First-principles data

Formula & Space group & System & Functional & 5 nm particle formation energy from slabs optimized with a machine learning potential rather than DFT [eV/atom] \\
\hline
hexagonal Cu-Cd compound CuCd$_3$ & P6$_3$/mmc, No. 194 & face: (0 0 1) & r2SCAN, with faces that a learned potential relaxed and DFT didn't & 0.185 \\